Calculated properties

Within MACE-MPA-0 (machine-learned potential), Hg substituting for Zn (site 1 of 2) in MgCd4Zn2Te7 (space group Imm2) (1 in 4) is found to have a substitution energy of 0.56 eV. Within BEEF-vdW, the Hf_{Ta} defect in Ni5Ta (space group Cmmm) (1 in 6) is found to have a density of states within about 0.4 eV of the Fermi level of 0.902 states/eV per atom. Within GGA-PBEsol, the (11-20) surface of Sr2PtNiO6 (space group R-3) (5.6 Å film) is found to have an electron affinity of 4.91 eV. Within BEEF-vdW, the Au_{V} defect in CGaV2 MAX phase (1 in 16) is found to have a density of states within about 0.4 eV of the Fermi level of 0.628 states/eV per atom.